Compound  Space group  Case  Functional  Cell length a [Å]  Length of lattice vector c [Å]  Mass density [g/cm3]  Average nearest-neighbor distance [Å]  d_min(W–first shell) [Å]  Longest W–neighbour distance in the first coordination sphere [Å]
tribarium tungstate  R-3  -0.8% (0001) biaxial strain  r2SCAN  10.24  12.16  6.244  2.151  1.943  1.951